[PET-OMat-S (machine-learned potential)] Ag2SiS3 (P21/c), Se_S (site 3 of 3), sublattice concentration 1/12: substitutional energy = 0.2 eV
[PBEsol] AuAgSn4 (C2/m), Ga substituting for Sn, 1 in 16: substitutional energy = 0.1 eV
[PET-OMAD-S (machine-learned potential)] Ta4Mo3 (I4/mmm), Zr substituting for Ta (14-fold site), 1 in 20: substitutional energy = 0.6 eV
[HSE06] V6FeIr (Pm-3), Al substituting for Fe, 1 in 4 (remark: doubtful: it includes the strain energy of another functional's geometry): substitutional energy = -1.4 eV
[r2SCAN] La3BiO6 (R-3), Pr_La, sublattice concentration 1/12: substitutional energy = -0.1 eV
[r2SCAN] Pd7ZnSb2As2 (C2/m), In_Zn, sublattice concentration 1/4: substitutional energy = -0.6 eV
[vdW-DF3-opt2] Au2Zn3Sn2 (P63/mmc), Cd substituting for Au (11-fold site), 1 in 12 (remark: doubtful: it includes the strain energy of another functional's geometry): substitutional energy = 1.0 eV
[HSE06] Ba3ZrRu2O9 (P63/mmc), W_Ru, sublattice concentration 1/4 (remark: doubtful: the run may have ended in a false, metastable or unconverged electronic or spin state): substitutional energy = -5.2 eV
[r2SCAN] Zr3TiWSi3 (P-6c2), Nb_Ti, sublattice concentration 1/4: substitutional energy = 0.1 eV
[BEEF-vdW] Zr10IrSb5 (C2), Sc_Zr (site 4 of 6), sublattice concentration 1/20: substitutional energy = -0.1 eV
[PBEsol] Ti6O (C2/m), P_O, sublattice concentration 1/4: substitutional energy = 4.9 eV
[HSE06] Cs4PtO4 (I4/m), N_O, sublattice concentration 1/16 (remark: doubtful: the cell isn't fully relaxed): substitutional energy = 3.9 eV
[vdW-DF-C09] InSb, Al_In, sublattice concentration 1/16: substitutional energy = -0.1 eV
[r2SCAN-L] PtN2 (Pa-3), Na_Pt, sublattice concentration 1/8 (remark: doubtful: it includes the strain energy of another functional's geometry): substitutional energy = 1.5 eV
[PET-OMAD-S (machine-learned potential)] Ba5Bi3 (P63/mcm), La substituting for Ba (14-fold site), 1 in 20: substitutional energy = 0.9 eV
[r2SCAN] anti-CdI2-type Ti2O, Pb_Ti, sublattice concentration 1/18: substitutional energy = 3.6 eV
[r2SCAN+rVV10] CaMg2MnSe4 (Fmmm), P_Se (next to 1 Ca, 4 Mg and 1 Mn), sublattice concentration 1/16: substitutional energy = 2.2 eV
[rev-vdW-DF2] La5Ru2Ga (Fmmm), Zn substituting for Ga, 1 in 4 (remark: doubtful: it includes the strain energy of another functional's geometry): substitutional energy = 0.6 eV
[r2SCAN] Ti2NbAl3 (Cmmm), Zn_Al (next to 4 Al, 2 Nb and 6 Ti), sublattice concentration 1/18: substitutional energy = 0.5 eV
[PBEsol] In5AlAs4Sb2 (P1), Sn substituting for Sb (next to 1 Al and 3 In), 1 in 4: substitutional energy = 0.7 eV
[PBEsol] SrYF5 (C2/c), H_F (2-fold site), sublattice concentration 1/20: substitutional energy = 5.0 eV
[HSE06] Cs2SnCl2At2 (I4/mmm), Ga_Sn, sublattice concentration 1/5: substitutional energy = 0.6 eV
[AM05] In2Al2PSb3 (P1), Bi substituting for Sb (site 2 of 3), 1 in 12 (remark: doubtful: it includes the strain energy of another functional's geometry): substitutional energy = 0.5 eV
[r2SCAN] Sr5Pb3F (Fmmm), Sb_Pb (9-fold site), sublattice concentration 1/12: substitutional energy = -1.4 eV